Simulation summary

| formula | space group | case | functional | remark | result |
|---|---|---|---|---|---|
| uncovered (110) face of tantalum | - | surface Ta atom (bonded to 10 Ta, and to F of the adsorbate; level with the adsorbate-free surface's top heavy atom; one of 5 alike) beside reacted ClF3 (split into Cl (on Ta) and 3 × F (on Ta)), areal coverage of 0.81 per square nanometer | r²SCAN+rVV10 | other products may be lower | shortest Ta–Ta bond length 2.76 Å; longest Ta–Ta bond length 3.32 Å; substrate–adsorbate bond distance d(Ta–F) 2.23 Å |
| a-GaZnO (Ga:Zn = 5:1) | - | O atom (bonded to 2 Ga and 1 Zn; 2.67 Å from the defect) at an O vacancy with one H 4.0 Å away (charge +1; as H on metal; the missing O was bonded to 3 Ga; the metals nearest to the vacant site are Ga at 1.7 Å, Ga at 2.1 Å, Ga at 2.4 Å, Ga at 3.0 Å and Ga at 3.4 Å) | DFT-r2SCAN | such values missed their lab check; a learned potential made the glass; includes a lasting rearrangement of the glass | electric quadrupole coupling constant C_Q of the O-17 nucleus -5.51 MHz; quadrupolar asymmetry parameter η$_Q$ 0.78 |
| amorphous indium gallium zinc oxide with an atomic ratio of In:Ga:Zn = 2:3:1 | - | Ga atom (neighbours O at 1.84, 1.85 and 1.89 Å; H at 1.55 Å; nearest metal Ga at 3.00 Å; 1.55 Å from the defect) at an O vacancy holding two H (charge 0; as two H on metals; the missing O was bonded to 1 In and 2 Ga; nearest metals In at 1.9 Å, Ga at 2.0 Å, Ga at 2.5 Å, Ga at 3.2 Å and Ga at 3.6 Å) | DFT-r2SCAN | such values missed their lab check; a learned potential made the glass; includes a lasting rearrangement of the glass | ⁷¹Ga quadrupolar coupling constant C_Q -19.2 MHz; quadrupolar asymmetry parameter η$_Q$ 0.26 |
| ($\bar{1}$11)-oriented monoclinic ZrO$_2$ after surface hydroxylation (4.5 × 10¹⁴ OH/cm² in bridging sites) | - | surface Zr atom (bonded to 6 O, and to N of the adsorbate; 1.5 Å below the adsorbate-free surface's top heavy atom) beside intact adsorbed SiH(NMe2)3, areal coverage of 0.75 per square nanometer | HSE06 ΔSCF on r²SCAN+rVV10 geometries | its lab check passed, but had no case like this; its calibration, in a metal, may not carry over; a bond of the surface opens; less sure for a transition metal in a compound | E$_B$(Zr 3d5/2) (adsorbate-free surface E$_{vac}$ = 0, calibrated to one experimental line) 185.95 eV |
| (0001)-oriented wurtzite-type Al$_{0.86}$Sc$_{0.14}$N between N-terminated WN(0001) electrodes at zero bias | - | monodomain layer 8 cation planes thick, lower-fraction cation ordered into zigzag chains, abrupt junctions, WN (NiAs prototype) strained to be commensurate with the layer | r²SCAN+rVV10 | not checked against measurements; an electrode reconstructed | P$_z$(mid-film structure) − P$_z$(layered hexagonal) at zero field 124.3 μC cm⁻²; mid-film electric displacement 125.1 μC cm⁻²; out-of-plane strain at the film center relative to bulk with the same in-plane lattice parameters 0.1 % |
| AlN | - | B$_{Al}$-Si$_{Al}$ complex, charge -1, atom: B with 3 N at 1.66 to 1.68 Å and 2 Al at 2.19 to 2.21 Å, part of the defect | DFT-r2SCAN | - | ground-state Bader charge of B 0.78 e |
| product complex of the gas-phase protonolysis Sn(N(CH$_3$)$_2$)4 + CH$_3$OH → Sn(N(CH$_3$)$_2$)3(CH$_3$O) + HN(CH$_3$)$_2$ | - | multiplicity: singlet | r²SCAN-D4//ωB97X-D3(BJ) | not checked against measurements | 298 K enthalpy referenced to the isolated reactants -72.9 kJ mol⁻¹ |
| o-Hf$_{0.5}$Zr$_{0.5}$O$_2$ layer with TiN(111) contacts on both sides and a surplus of 5.6 O atoms per nm² | - | O atom (bonded to 2 Hf at 2.02 to 2.15 Å and 1 Zr at 2.03 Å; 3.1 Å from the defect's centre; 4.2 Å into the orthorhombic Hf0.5Zr0.5O2 from the electrode's outer plane that the polarization points away from) at Si on Zr's site (3.2 Å into the orthorhombic Hf0.5Zr0.5O2 from the electrode's outer plane that the polarization points away from) in a stack | PBEsol ΔSCF on r²SCAN geometries | atoms' shifts narrowly missed their lab check; one small model of the interface; the oxide has a head-to-head domain wall | O 1s core-level shift relative to the same atom in the defect-free structure -0.52 eV; O 1s core-level shift in the initial-state approximation, with respect to the same atom in the absence of the defect -0.61 eV; contribution of final-state screening to the oxygen 1s XPS shift compared with the same atom without the defect 0.09 eV |
| sublimation Ag4(C10H17N2)4(s) → Ag4(C10H17N2)4(g) (C10H17N2 has SMILES CC1(C)CC2CC(C)(C)[N-]C2=N1) | - | molecular crystal, space group Fddd, 2 formula units per primitive cell, an ordered model of a disordered crystal | rev-vdW-DF2 | this method missed its lab check on differences between like compounds; probably too high, as the crystal has no thermal expansion or disorder | Δ$_{sub}$S at 298 K and 1 bar 307 J/(mol K) |
| zircon (ZrSiO$_4$) | - | In$_{Si}$ center | DD-RSH-CAM | the carriers may be the host's own; a charge may not be stable; this method missed its lab check | (+3/+2) defect level above the top of the valence band 1.07 eV; (+3/+2) defect level below the bottom of the conduction band 6.93 eV; (−1/−3) defect level above the top of the valence band 7.26 eV; (−1/−3) defect level below the bottom of the conduction band 0.74 eV |
| bilayer of α-In2Se3-type Al2Se3 (fourfold side down) in AbBcA CaAbC stacking | - | stacking order: bottom → top, anions: uppercase | r²SCAN+rVV10 | not checked against measurements; rough, as the gap is nearly or fully closed | ΔE vs. AbBcA BcCaB stacking 2.90 meV per unit cell; potential step (top vacuum minus bottom vacuum) -3821.5 mV; Δn$_e$ transferred from the lower to the upper layer -1.75 ×10¹² cm⁻² |
| W(211) without adsorbates | - | recoil ejection of W from the surface, W given momentum along the outward surface normal, 8 W-W bonds to the rest of the surface, no atom above it, 0.98 nm² cell, 0 K | r²SCAN+rVV10 on r²SCAN geometries | the same calculation in r2SCAN missed its lab check on differences between elements' cohesive energies; the free atom's calculated spin isn't the real one's | unrelaxed binding energy of W (cost of removal as a neutral atom, all atoms fixed) 9.97 eV |
| amorphous InGaZnO4 | - | O atom (neighbours Ga at 1.92 Å (which has 5 O), In at 2.18 Å (4 O), In at 2.35 Å (6 O), In at 2.36 Å (6 O); 4.12 Å from the defect) at an O vacancy with one H 2.5 Å away (charge 0; as H on metal; the missing O was bonded to 2 In and 2 Zn; the metals nearest to the vacant site are In at 2.3 Å, Zn at 2.4 Å, Zn at 2.4 Å, In at 2.8 Å and Zn at 2.9 Å) | HSE06 on r²SCAN geometries | not checked against measurements; a learned potential made the glass; it may ionize in a larger cell; this form is never the stable one in HSE06 | isotropic component of the ¹⁷O hyperfine tensor -139 MHz; smallest-magnitude principal value of the ¹⁷O hyperfine tensor -128 MHz; principal ¹⁷O hyperfine coupling constant of intermediate magnitude -129 MHz; largest-magnitude ¹⁷O A-tensor principal component -159 MHz |
| SiH$_2$Cl$_2$* → SiHCl$_2$* + H* on Cl-precovered Co/Si-terminated CoSi(100) (8.5 Cl/nm²) | - | supercell area of 1.17 nm² | harmonic transition-state theory on optB88-vdW//rev-vdW-DF2 | the same calculation in rev-vdW-DF2 missed its lab check on clean surfaces' barriers; the surface itself rearranges; it may split as it lands; getting through the layer probably has a higher barrier | log10 k$_f$(200 °C) in s⁻¹ -0.8; log10 k$_f$(300 °C) in s⁻¹ 1.4; log10 k$_f$(400 °C) in s⁻¹ 2.9 |
| a free-standing (101) film of 6 cation layers cut from tetragonal (P42/nmc) ZrO2 | - | indexed on a 3.6 × 3.6 × 5.2 Å cell, 1×2 cell, bare, doped with 2 La for Zr and 1 O vacancy per 91 Å² cell, dopants in the second cation layer | r²SCAN+rVV10 | not checked against measurements | average effective coordination number (ECN) of lanthanum atoms 7.85; average La bond length 2.436 Å; average q$_{Bader}$(La) 2.15 e; minimum La–La separation 3.68 Å; d$_{min}$(La–V_O) 4.07 Å; mean Δ(bond vector) far from dopants 0.05 Å |
| Ge(100)-(2×1), with one OH and one H on each dimer, and every OH on the same side of the row | - | N atom (in C11H24HfN3; bonded to 2 C and Hf; accepting an H bond from O; one of 2 alike) of reacted HfCp(NMe2)3 (turned into C11H24HfN3 (with H from the slab, on O)), coverage 0.78 per nm² | r²SCAN ΔSCF on r²SCAN+rVV10 geometries | not checked against measurements; other products may be lower | N 1s CLS referenced to N bonded to 2 C and Hf in free CpHf(NMe2)3, average of 3 like atoms -1.04 eV; initial-state N 1s binding energy shift vs. N bonded to 2 C and Hf in gas-phase HfCp(NMe2)3, mean of 3 such atoms 0.24 eV; final-state effect in the N 1s core-level binding energy shift with respect to N coordinated to 2 C and Hf in gas-phase (C5H5)Hf(NMe2)3, averaged over 3 such atoms -1.28 eV |
| adsorbed Co atom (Co_ad) on free-standing monolayer 1T-HfS$_2$ | - | - | DFT-HSE06 | may be a broken-symmetry spin state; such sites, shapes and spins missed their lab check | total magnetic moment (spin only) in charge state -1 0.0 μ_B |
| ZrO$_2$ (Pca2₁) doped with Ce at 12.5% of the cation sublattice | - | (111) film, -2% biaxial strain, Zr$_{28}$Ce$_4$O$_{64}$ SQS cell, homogeneous polarization switching via Pbcm with O crossing the cation planes | DFT (LDA) | not checked against measurements | ΔE$_{sw}$ (switching barrier) 124.1 meV per formula unit; energy offset of the reversed-polarization state from the starting state, without dopant migration 7.5 meV per formula unit; switched charge density along c divided by two (P$_s$) 71.4 μC cm⁻² |
| gas-phase dissociation MnCp(CO)(NH3)⁺ → Mn(CO)(NH3) + Cp⁺ | - | - | ωB97M-V//ωB97X-D3(BJ) | not checked against measurements; a ground state's spin is unsure; spin-contaminated | dissociation energy at 0 K 6.29 eV |
| beta-Ga$_2$O$_3$ | No. 12 | Ca$_{Ga}$-Li$_{Ga}$ complex, charge -2, spin 1/2, on the Ga site with 4 O at a mean 1.84 Å and the Ga site with 6 O at a mean 2.00 Å, about C1 symmetry, nucleus: Ga with 6 O at 1.93 to 2.03 Å, 1.93 Å from the atom with the most spin | DFT-HSE06 | the isotropic part lacks core polarization | smallest-magnitude principal value of the ⁶⁹Ga hyperfine tensor -83.5 MHz; ⁶⁹Ga A-tensor eigenvalue of intermediate magnitude -85.0 MHz; ⁶⁹Ga principal hyperfine coupling constant (largest in magnitude) -86.7 MHz |
| InP | No. 216 | V_P at the P core of the 90° Shockley partial dislocation, Burgers vector 1/6⟨112⟩, line along ⟨110⟩, glide plane (111), core structure: glide set, with the double-period reconstruction, one defect per 16.7 Å of line | dielectric-dependent r²SCAN hybrid on r²SCAN geometries | the same calculation in r2SCAN missed its lab check in Si; includes the potential of a charged line, which depends on the cell; a neighbour fills the vacancy at the core or in the bulk | segregation energy from the bulk (charge state +1) to the dislocation core (charge state -1), Fermi level at mid-gap, sign chosen so that positive means attraction 1.63 eV |
| V_O in a-In-Si-O (In:Si = 5:1) | - | site mean, E$_F$ set to the CBM, μ = ½E(O$_2$) | DD-PBE0 | a learned potential made the glass; not checked against measurements; some of its traps are shallow in r2SCAN, and may ionise in a larger cell | formation energy in charge state 0 3.83 eV |
| (11$\bar{2}$0)-oriented α-AlF$_3$ | - | reaction Al(NMe2)2* + F* + Ga(NMe2)3(g) → Al(NMe2)3* + GaF(NMe2)2(g) at a top Al atom (originally bonded to 5 F), 1.39 nm² supercell | ωB97M-V//r²SCAN+rVV10 | not checked against measurements; a state may be metastable | reaction energy of ligand uptake 1.49 eV |
| reaction Ru(C6H6)(chd)* → Ru(C6H6)* + chd* on Ru(10-15) precovered with 5.9 CO per nm² | - | 1.69 nm² cell, chd: 1,3-cyclohexadiene | RPBE//rev-vdW-DF2 | an adsorbate's ring lies on the surface, and has nearly left its metal; the barrier may be too high, as the path starts above the reactants' lowest state; DFT didn't follow the whole path | forward barrier E$_a$,fwd, referenced to the adsorbed reactant 2.36 eV |